Relaxed structures from a DFT study of Pt on Ag's site at the coherent twin boundary on (111) in Ag (Fm-3m)

They can include metastable forms, forms that only their symmetry keeps from distorting, and reference structures, such as a clean host or a free molecule. Many lattices were held, and may come from another functional. Learned potentials proposed many of the starting structures, and made any amorphous part.

A periodic cell with the fault and a point defect at one site (167 Ag and 1 Pt atoms), relaxed in r2SCAN:
168
Lattice="8.7106 -5.0291 0 0 10.0582 0 0 0 33.2291" pbc="T T T"
Ag 5.813 -3.356 2.363
Ag 1.452 -0.838 2.359
Ag 4.357 -0.839 2.355
Ag 7.259 -0.837 2.355
Ag 0 1.677 2.359
Ag 2.897 1.673 2.363
Ag 5.806 1.676 2.355
Ag 1.452 4.192 2.355
Ag 4.354 4.19 2.355
Ag 7.259 4.191 2.359
Ag 0 6.713 2.363
Ag 2.905 6.705 2.355
Ag 7.269 -4.197 4.742
Ag 2.911 -1.681 4.722
Ag 5.812 -1.678 4.729
Ag 1.442 0.832 4.742
Ag 4.351 0.835 4.729
Ag 7.258 0.843 4.729
Ag 5.8 3.348 4.722
Ag 0 3.361 4.722
Ag 2.899 3.351 4.729
Ag 1.453 5.872 4.729
Ag 4.359 5.864 4.729
Ag 0 8.394 4.742
Ag 4.355 -2.514 7.103
Ag 7.271 -2.53 7.103
Pt 0 0 7.103
Ag 2.884 -0.002 7.103
Ag 5.807 0 7.103
Ag 1.44 2.499 7.103
Ag 4.356 2.515 7.103
Ag 7.267 2.532 7.103
Ag 0 5.028 7.103
Ag 2.904 5.029 7.103
Ag 5.826 5.027 7.103
Ag 1.444 7.562 7.103
Ag 7.269 -4.197 9.463
Ag 2.911 -1.681 9.483
Ag 5.812 -1.678 9.476
Ag 1.442 0.832 9.463
Ag 4.351 0.835 9.476
Ag 7.258 0.843 9.476
Ag 5.8 3.348 9.483
Ag 0 3.361 9.483
Ag 2.899 3.351 9.476
Ag 1.453 5.872 9.476
Ag 4.359 5.864 9.476
Ag 0 8.394 9.463
Ag 5.813 -3.356 11.842
Ag 1.452 -0.838 11.847
Ag 0 1.677 11.847
Ag 2.897 1.673 11.842
Ag 7.259 4.191 11.847
Ag 0 6.713 11.842
Ag 4.357 -0.839 11.85
Ag 7.259 -0.837 11.85
Ag 5.806 1.676 11.85
Ag 1.452 4.192 11.85
Ag 4.354 4.19 11.85
Ag 2.905 6.705 11.85
Ag 4.357 -2.516 14.221
Ag 7.259 -2.514 14.222
Ag 0 0 14.222
Ag 2.904 0 14.222
Ag 5.807 0 14.222
Ag 1.451 2.515 14.222
Ag 4.354 2.513 14.221
Ag 7.259 2.515 14.222
Ag 0 5.031 14.221
Ag 2.904 5.029 14.222
Ag 5.807 5.029 14.222
Ag 1.452 7.544 14.222
Ag 7.259 -4.191 16.595
Ag 2.903 -1.676 16.595
Ag 5.807 -1.676 16.595
Ag 1.452 0.838 16.595
Ag 4.355 0.838 16.595
Ag 7.258 0.838 16.595
Ag 0 3.353 16.595
Ag 2.903 3.353 16.595
Ag 5.807 3.353 16.595
Ag 1.452 5.867 16.595
Ag 4.355 5.867 16.595
Ag 0 8.382 16.595
Ag 5.807 -3.353 18.968
Ag 1.452 -0.838 18.968
Ag 4.355 -0.838 18.968
Ag 7.259 -0.838 18.968
Ag 0 1.677 18.968
Ag 2.903 1.676 18.968
Ag 5.807 1.677 18.968
Ag 1.452 4.191 18.968
Ag 4.355 4.191 18.968
Ag 7.259 4.191 18.968
Ag 0 6.706 18.968
Ag 2.904 6.706 18.968
Ag 4.355 -2.515 21.341
Ag 7.259 -2.515 21.341
Ag 0 0 21.34
Ag 2.904 0 21.341
Ag 5.807 0 21.341
Ag 1.452 2.515 21.341
Ag 4.355 2.515 21.341
Ag 7.259 2.514 21.341
Ag 0 5.029 21.341
Ag 2.904 5.029 21.341
Ag 5.807 5.029 21.341
Ag 1.452 7.543 21.341
Ag 7.259 -4.191 23.717
Ag 2.904 -1.676 23.717
Ag 5.807 -1.676 23.717
Ag 1.451 0.838 23.717
Ag 4.355 0.838 23.717
Ag 7.259 0.838 23.717
Ag 0 3.353 23.717
Ag 2.903 3.353 23.717
Ag 5.807 3.353 23.717
Ag 1.452 5.867 23.717
Ag 4.355 5.867 23.717
Ag 0 8.382 23.717
Ag 4.355 -2.515 26.093
Ag 7.259 -2.515 26.094
Ag 0 0 26.095
Ag 2.904 0 26.094
Ag 5.807 0 26.094
Ag 1.452 2.515 26.094
Ag 4.355 2.515 26.093
Ag 7.259 2.514 26.094
Ag 0 5.029 26.093
Ag 2.904 5.029 26.094
Ag 5.807 5.029 26.094
Ag 1.452 7.543 26.094
Ag 5.807 -3.353 28.466
Ag 1.452 -0.838 28.466
Ag 4.355 -0.838 28.466
Ag 7.259 -0.838 28.466
Ag 0 1.677 28.466
Ag 2.903 1.676 28.466
Ag 5.807 1.677 28.466
Ag 1.452 4.191 28.466
Ag 4.355 4.191 28.466
Ag 7.259 4.191 28.466
Ag 0 6.706 28.466
Ag 2.904 6.706 28.466
Ag 7.259 -4.191 30.839
Ag 2.903 -1.676 30.839
Ag 5.807 -1.676 30.839
Ag 1.452 0.838 30.839
Ag 4.355 0.838 30.839
Ag 7.258 0.838 30.839
Ag 0 3.353 30.839
Ag 2.903 3.353 30.839
Ag 5.807 3.353 30.839
Ag 1.452 5.867 30.839
Ag 4.355 5.867 30.839
Ag 0 8.382 30.839
Ag 4.357 -2.516 33.213
Ag 7.259 -2.514 33.212
Ag 0 0 33.212
Ag 2.904 0 33.212
Ag 5.807 0 33.212
Ag 1.451 2.515 33.212
Ag 4.354 2.513 33.213
Ag 7.259 2.515 33.212
Ag 0 5.031 33.213
Ag 2.904 5.029 33.212
Ag 5.807 5.029 33.212
Ag 1.452 7.544 33.212

A periodic cell with the fault and a point defect at one site (167 Ag and 1 Pt atoms), relaxed in r2SCAN:
168
Lattice="8.7106 -5.0291 0 0 10.0582 0 0 0 33.2291" pbc="T T T"
Ag 1.452 -0.827 2.37
Ag 4.363 -0.843 2.35
Ag 7.264 -0.839 2.357
Ag 0.01 1.671 2.37
Ag 2.894 1.671 2.37
Ag 5.803 1.673 2.357
Ag 8.709 1.681 2.357
Ag 1.452 4.2 2.35
Ag 4.35 4.19 2.357
Ag 7.251 4.186 2.35
Ag 2.905 6.711 2.357
Ag 5.811 6.702 2.357
Ag 7.278 -4.191 4.726
Ag 2.894 -1.659 4.726
Ag 5.807 -1.676 4.726
Pt 1.452 0.838 4.722
Ag 4.336 0.838 4.726
Ag 7.259 0.838 4.726
Ag 0.01 3.336 4.726
Ag 2.894 3.336 4.726
Ag 5.807 3.353 4.726
Ag 1.452 5.867 4.726
Ag 4.355 5.867 4.726
Ag 0.01 8.399 4.726
Ag 4.351 -2.513 7.1
Ag 7.25 -2.51 7.105
Ag 0.012 0.007 7.085
Ag 2.891 0.007 7.085
Ag 5.803 0.003 7.1
Ag 1.452 2.501 7.085
Ag 4.364 2.519 7.105
Ag 7.264 2.516 7.1
Ag -0.001 5.024 7.1
Ag 2.904 5.024 7.1
Ag 5.811 5.032 7.1
Ag 1.452 7.534 7.105
Ag 7.262 -4.193 9.473
Ag 2.904 -1.673 9.473
Ag 5.807 -1.677 9.478
Ag 1.452 0.838 9.475
Ag 4.352 0.836 9.473
Ag 7.259 0.838 9.477
Ag 0.003 3.351 9.473
Ag 2.9 3.351 9.473
Ag 5.807 3.353 9.478
Ag 1.452 5.868 9.478
Ag 4.355 5.867 9.477
Ag 0 8.385 9.473
Ag 5.807 -3.353 11.849
Ag 1.452 -0.838 11.849
Ag 7.26 -0.838 11.849
Ag 0 1.676 11.849
Ag 2.904 1.676 11.849
Ag 5.807 1.676 11.849
Ag 4.355 4.191 11.849
Ag 0 6.706 11.849
Ag 2.904 6.706 11.849
Ag 4.356 -0.838 11.85
Ag 1.452 4.191 11.85
Ag 7.258 4.191 11.85
Ag 4.355 -2.515 14.224
Ag 7.259 -2.515 14.223
Ag 0 0 14.223
Ag 2.904 0 14.223
Ag 5.807 0 14.224
Ag 1.452 2.515 14.223
Ag 4.355 2.514 14.223
Ag 7.259 2.514 14.224
Ag 0 5.029 14.224
Ag 2.904 5.029 14.224
Ag 5.807 5.029 14.224
Ag 1.452 7.544 14.223
Ag 7.259 -4.191 16.596
Ag 2.903 -1.676 16.596
Ag 5.807 -1.676 16.595
Ag 1.452 0.838 16.596
Ag 4.355 0.838 16.596
Ag 7.259 0.838 16.596
Ag 0 3.352 16.596
Ag 2.904 3.352 16.596
Ag 5.807 3.353 16.595
Ag 1.452 5.867 16.595
Ag 4.355 5.867 16.596
Ag 0 8.382 16.596
Ag 5.807 -3.352 18.969
Ag 1.452 -0.838 18.968
Ag 4.356 -0.838 18.968
Ag 7.259 -0.838 18.969
Ag 0 1.676 18.968
Ag 2.904 1.676 18.968
Ag 5.807 1.677 18.969
Ag 1.452 4.191 18.968
Ag 4.355 4.191 18.969
Ag 7.259 4.191 18.968
Ag 0 6.705 18.969
Ag 2.903 6.705 18.969
Ag 4.355 -2.514 21.341
Ag 7.259 -2.515 21.341
Ag 0 0 21.341
Ag 2.903 0 21.341
Ag 5.807 0 21.341
Ag 1.452 2.514 21.341
Ag 4.355 2.514 21.341
Ag 7.259 2.515 21.341
Ag 0 5.029 21.341
Ag 2.903 5.029 21.341
Ag 5.807 5.029 21.341
Ag 1.452 7.544 21.341
Ag 7.259 -4.191 23.717
Ag 2.904 -1.677 23.717
Ag 5.807 -1.676 23.717
Ag 1.452 0.838 23.719
Ag 4.356 0.838 23.717
Ag 7.259 0.838 23.718
Ag 0 3.353 23.717
Ag 2.904 3.353 23.717
Ag 5.807 3.353 23.717
Ag 1.452 5.867 23.717
Ag 4.355 5.867 23.718
Ag 0 8.382 23.717
Ag 4.355 -2.514 26.094
Ag 7.259 -2.515 26.094
Ag 0 0 26.094
Ag 2.904 0 26.094
Ag 5.807 0 26.094
Ag 1.452 2.515 26.094
Ag 4.355 2.515 26.094
Ag 7.259 2.515 26.094
Ag 0 5.029 26.094
Ag 2.903 5.029 26.094
Ag 5.807 5.029 26.094
Ag 1.452 7.544 26.094
Ag 5.807 -3.353 28.466
Ag 1.452 -0.838 28.467
Ag 4.355 -0.838 28.467
Ag 7.259 -0.838 28.466
Ag 0 1.676 28.467
Ag 2.903 1.676 28.467
Ag 5.807 1.676 28.466
Ag 1.452 4.191 28.467
Ag 4.355 4.191 28.466
Ag 7.259 4.191 28.467
Ag 0 6.706 28.466
Ag 2.904 6.706 28.466
Ag 7.259 -4.191 30.84
Ag 2.904 -1.676 30.84
Ag 5.809 -1.677 30.841
Ag 1.452 0.838 30.841
Ag 4.355 0.838 30.84
Ag 7.259 0.838 30.84
Ag 0 3.353 30.84
Ag 2.903 3.353 30.84
Ag 5.805 3.352 30.841
Ag 1.452 5.869 30.841
Ag 4.355 5.867 30.84
Ag 0 8.382 30.84
Ag 4.357 -2.515 33.211
Ag 7.265 -2.518 33.22
Ag 0 0 33.216
Ag 2.904 0 33.216
Ag 5.808 -0.001 33.211
Ag 1.452 2.515 33.216
Ag 4.349 2.511 33.22
Ag 7.258 2.514 33.211
Ag 0 5.031 33.211
Ag 2.903 5.031 33.211
Ag 5.806 5.028 33.211
Ag 1.452 7.551 33.22

A periodic cell with the fault and a point defect at one site (167 Ag and 1 Pt atoms), relaxed in r2SCAN:
168
Lattice="8.7106 -5.0291 0 0 10.0582 0 0 0 33.2291" pbc="T T T"
Ag 2.904 0.012 -0.001
Ag 1.462 2.509 -0.001
Ag 4.345 2.509 -0.001
Ag 5.807 -3.353 2.354
Ag 1.461 -0.822 2.354
Ag 4.346 -0.822 2.354
Ag 7.259 -0.838 2.354
Ag 0.019 1.676 2.354
Pt 2.904 1.676 2.353
Ag 5.788 1.676 2.354
Ag 1.461 4.174 2.354
Ag 4.346 4.174 2.354
Ag 7.259 4.191 2.354
Ag 0 6.705 2.354
Ag 2.904 6.706 2.354
Ag 7.263 -4.187 4.723
Ag 5.802 -1.675 4.723
Ag 8.703 -1.672 4.729
Ag 1.462 0.844 4.709
Ag 4.345 0.844 4.709
Ag 7.255 0.842 4.723
Ag 2.904 3.341 4.709
Ag 5.815 3.357 4.729
Ag 1.45 5.862 4.723
Ag 4.357 5.862 4.723
Ag 0.005 8.383 4.723
Ag 2.904 8.372 4.729
Ag 7.258 -2.513 7.102
Ag 0.006 0.004 7.093
Ag 2.904 0 7.097
Ag 5.801 0.004 7.093
Ag 8.709 0 7.102
Ag 1.452 2.515 7.097
Ag 4.356 2.515 7.097
Ag 7.26 2.516 7.102
Ag 2.904 5.022 7.093
Ag 5.809 5.03 7.102
Ag 1.452 7.542 7.102
Ag 4.355 7.542 7.102
Ag 7.259 -4.192 9.476
Ag 2.904 -1.676 9.478
Ag 5.808 -1.676 9.476
Ag 1.452 0.838 9.476
Ag 4.355 0.838 9.476
Ag 7.259 0.837 9.476
Ag 0 3.353 9.478
Ag 2.904 3.352 9.476
Ag 5.807 3.353 9.478
Ag 1.453 5.867 9.476
Ag 4.355 5.867 9.476
Ag 0 8.382 9.476
Ag 5.807 -3.353 11.851
Ag 1.452 -0.838 11.85
Ag 4.355 -0.838 11.85
Ag 7.259 -0.838 11.851
Ag 0 1.676 11.85
Ag 2.904 1.676 11.85
Ag 5.807 1.676 11.85
Ag 1.452 4.191 11.85
Ag 4.355 4.191 11.85
Ag 7.259 4.191 11.851
Ag 0 6.705 11.851
Ag 2.904 6.706 11.851
Ag 4.355 -2.514 14.224
Ag 7.259 -2.514 14.224
Ag 0 0 14.223
Ag 2.904 0 14.224
Ag 5.807 0 14.223
Ag 1.452 2.515 14.224
Ag 4.355 2.515 14.224
Ag 7.259 2.515 14.224
Ag 0 5.029 14.224
Ag 2.904 5.029 14.223
Ag 5.807 5.029 14.224
Ag 1.452 7.544 14.224
Ag 7.259 -4.191 16.596
Ag 2.904 -1.677 16.596
Ag 5.807 -1.676 16.596
Ag 1.452 0.838 16.595
Ag 4.355 0.838 16.595
Ag 7.259 0.838 16.596
Ag 0 3.353 16.596
Ag 2.904 3.353 16.595
Ag 5.807 3.353 16.596
Ag 1.452 5.867 16.596
Ag 4.355 5.867 16.596
Ag 0 8.382 16.596
Ag 5.807 -3.353 18.968
Ag 1.452 -0.838 18.968
Ag 4.355 -0.838 18.968
Ag 7.259 -0.838 18.968
Ag 0 1.676 18.968
Ag 2.904 1.676 18.968
Ag 5.807 1.676 18.968
Ag 1.452 4.191 18.968
Ag 4.355 4.191 18.968
Ag 7.259 4.191 18.968
Ag 0 6.705 18.968
Ag 2.904 6.705 18.968
Ag 4.355 -2.514 21.341
Ag 7.259 -2.514 21.341
Ag 0 0 21.34
Ag 2.904 0 21.341
Ag 5.808 0 21.34
Ag 1.452 2.515 21.341
Ag 4.355 2.515 21.341
Ag 7.259 2.515 21.341
Ag 0 5.029 21.341
Ag 2.904 5.03 21.34
Ag 5.807 5.029 21.341
Ag 1.452 7.544 21.341
Ag 7.259 -4.191 23.717
Ag 2.904 -1.676 23.718
Ag 5.807 -1.676 23.717
Ag 1.452 0.838 23.717
Ag 4.355 0.838 23.717
Ag 7.259 0.838 23.717
Ag 0 3.353 23.718
Ag 2.904 3.353 23.717
Ag 5.807 3.353 23.718
Ag 1.452 5.867 23.717
Ag 4.355 5.867 23.717
Ag 0 8.382 23.717
Ag 4.356 -2.514 26.094
Ag 7.259 -2.515 26.094
Ag 0 0 26.095
Ag 2.904 0 26.094
Ag 5.807 0 26.095
Ag 1.452 2.514 26.094
Ag 4.355 2.514 26.094
Ag 7.259 2.514 26.094
Ag 0 5.029 26.094
Ag 2.904 5.029 26.095
Ag 5.807 5.029 26.094
Ag 1.451 7.544 26.094
Ag 5.807 -3.353 28.468
Ag 1.452 -0.838 28.468
Ag 4.355 -0.838 28.468
Ag 7.261 -0.839 28.469
Ag 0 1.676 28.468
Ag 2.904 1.676 28.469
Ag 5.807 1.676 28.468
Ag 1.452 4.191 28.468
Ag 4.355 4.191 28.468
Ag 7.257 4.19 28.469
Ag 0 6.705 28.468
Ag 2.904 6.708 28.469
Ag 2.904 -1.669 30.848
Ag 5.808 -1.677 30.839
Ag 1.452 0.838 30.844
Ag 4.355 0.838 30.844
Ag 7.26 0.837 30.839
Ag 0.006 3.349 30.848
Ag 5.801 3.349 30.848
Ag 2.904 3.353 30.844
Ag 8.709 3.352 30.839
Ag 1.452 5.869 30.839
Ag 4.355 5.869 30.839
Ag 7.258 5.866 30.839
Ag 4.357 -2.509 33.213
Ag 7.263 -2.519 33.213
Ag 5.815 -0.005 33.207
Ag 7.255 2.511 33.213
Ag 0.005 5.028 33.213
Ag 2.904 5.039 33.207
Ag 5.802 5.028 33.213
Ag 8.702 5.024 33.207
Ag 1.45 7.549 33.213

A periodic cell with the fault and a point defect at one site (167 Ag and 1 Pt atoms), relaxed in r2SCAN:
168
Lattice="8.7106 -5.0291 0 0 10.0582 0 0 0 33.2291" pbc="T T T"
Ag 1.442 -0.832 2.337
Ag 0 1.665 2.337
Ag 7.269 4.197 2.337
Ag 5.799 -3.348 2.357
Ag 4.352 -0.834 2.351
Ag 7.257 -0.843 2.351
Ag 2.911 1.681 2.357
Ag 5.812 1.678 2.351
Ag 1.453 4.186 2.351
Ag 4.359 4.195 2.351
Ag 0 6.696 2.357
Ag 2.898 6.707 2.351
Ag 7.259 -4.191 4.72
Ag 2.897 -1.673 4.716
Ag 5.806 -1.676 4.726
Ag 1.452 0.838 4.72
Ag 4.357 0.839 4.726
Ag 7.259 0.837 4.726
Ag 0 3.345 4.716
Ag 2.905 3.353 4.726
Ag 5.813 3.356 4.716
Ag 1.452 5.866 4.726
Ag 4.354 5.868 4.726
Ag 0 8.382 4.72
Ag 4.354 -2.514 7.1
Ag 7.259 -2.515 7.101
Ag 0 0 7.1
Ag 2.903 0 7.101
Ag 5.807 0 7.101
Ag 1.452 2.514 7.101
Ag 4.357 2.516 7.1
Ag 7.259 2.515 7.101
Ag 0 5.027 7.1
Ag 2.904 5.029 7.101
Ag 5.807 5.029 7.101
Ag 1.452 7.544 7.101
Ag 7.259 -4.191 9.478
Ag 2.903 -1.676 9.478
Ag 5.807 -1.676 9.479
Ag 1.452 0.838 9.478
Ag 4.355 0.838 9.479
Ag 7.259 0.838 9.479
Ag 0 3.352 9.478
Ag 2.904 3.353 9.479
Ag 5.808 3.353 9.478
Ag 1.452 5.867 9.479
Ag 4.355 5.867 9.479
Ag 0 8.381 9.478
Ag 5.807 -3.353 11.851
Ag 1.452 -0.838 11.851
Ag 4.355 -0.838 11.851
Ag 7.259 -0.838 11.851
Ag 0 1.676 11.851
Ag 2.903 1.676 11.851
Ag 5.807 1.677 11.851
Ag 1.452 4.191 11.851
Ag 4.356 4.191 11.851
Ag 7.259 4.191 11.851
Ag 0 6.706 11.851
Ag 2.904 6.706 11.851
Ag 4.355 -2.515 14.224
Ag 7.259 -2.514 14.224
Ag 0 0 14.223
Ag 2.904 0 14.224
Ag 5.807 0 14.224
Ag 1.452 2.515 14.224
Ag 4.355 2.515 14.224
Ag 7.259 2.514 14.224
Ag 0 5.029 14.224
Ag 2.904 5.029 14.224
Ag 5.807 5.029 14.224
Ag 1.452 7.543 14.224
Ag 7.259 -4.191 16.596
Ag 2.903 -1.676 16.596
Ag 5.807 -1.676 16.596
Ag 1.452 0.838 16.596
Ag 4.355 0.838 16.596
Ag 7.259 0.838 16.596
Ag 0 3.352 16.596
Ag 2.903 3.353 16.596
Ag 5.807 3.353 16.596
Ag 1.452 5.868 16.596
Ag 4.356 5.867 16.596
Ag 0 8.382 16.596
Ag 5.807 -3.353 18.968
Ag 1.452 -0.838 18.968
Ag 4.355 -0.838 18.968
Ag 7.259 -0.838 18.968
Ag 0 1.676 18.968
Ag 2.904 1.676 18.968
Ag 5.807 1.677 18.968
Ag 1.451 4.191 18.968
Ag 4.355 4.191 18.968
Ag 7.259 4.191 18.968
Ag 0 6.705 18.968
Ag 2.904 6.706 18.968
Ag 4.355 -2.515 21.341
Ag 7.259 -2.515 21.34
Ag 0 0 21.34
Ag 2.903 0 21.34
Ag 5.807 0 21.34
Ag 1.452 2.514 21.34
Ag 4.355 2.514 21.341
Ag 7.259 2.515 21.34
Ag 0 5.029 21.341
Ag 2.904 5.029 21.34
Ag 5.807 5.029 21.34
Ag 1.452 7.544 21.34
Ag 7.259 -4.191 23.718
Ag 2.904 -1.676 23.718
Ag 5.807 -1.676 23.717
Ag 1.452 0.838 23.718
Ag 4.355 0.838 23.717
Ag 7.258 0.838 23.717
Ag 0 3.353 23.718
Ag 2.903 3.353 23.717
Ag 5.807 3.353 23.718
Ag 1.452 5.867 23.717
Ag 4.355 5.867 23.717
Ag 0 8.382 23.718
Ag 4.357 -2.516 26.096
Ag 7.259 -2.515 26.095
Ag 0 0 26.096
Ag 2.903 0 26.095
Ag 5.807 0 26.095
Ag 1.452 2.514 26.095
Ag 4.353 2.513 26.096
Ag 7.259 2.515 26.095
Ag 0 5.031 26.096
Ag 2.904 5.029 26.095
Ag 5.807 5.029 26.095
Ag 1.452 7.544 26.095
Ag 5.813 -3.356 28.476
Ag 1.452 -0.838 28.472
Ag 4.357 -0.839 28.466
Ag 7.259 -0.837 28.466
Ag 0 1.677 28.472
Ag 2.897 1.673 28.476
Ag 5.806 1.676 28.466
Ag 1.452 4.192 28.466
Ag 4.354 4.19 28.466
Ag 7.259 4.191 28.472
Ag 0 6.713 28.476
Ag 2.905 6.705 28.466
Ag 2.912 -1.681 30.835
Ag 5.812 -1.678 30.841
Ag 4.352 0.834 30.841
Ag 7.257 0.843 30.841
Ag 5.799 3.348 30.835
Ag 0 3.362 30.835
Ag 2.898 3.352 30.841
Ag 1.453 5.872 30.841
Ag 4.359 5.863 30.841
Ag 7.269 -4.197 30.856
Ag 1.442 0.832 30.856
Ag 0 8.394 30.856
Ag 4.355 -2.515 33.21
Ag 7.268 -2.531 33.21
Pt 0 0 33.21
Ag 2.884 0 33.21
Ag 5.807 0 33.21
Ag 1.442 2.498 33.21
Ag 4.355 2.515 33.21
Ag 7.268 2.531 33.21
Ag 0 5.029 33.21
Ag 2.904 5.029 33.21
Ag 5.826 5.029 33.21
Ag 1.442 7.56 33.21
